1. adsorbed Ni(PF<sub>3</sub>) on Al-terminated Ni<sub>2</sub>Al<sub>3</sub>(10-11): rev-vdW-DF2 nearest surface Al distance from adsorbate Ni 2.31 Å, nearest-neighbour distance from adsorbate Ni to surface Ni 2.52 Å, Ni–P bond distance in the adsorbate 2.03 Å, F–P bond distance in the adsorbate 1.59 Å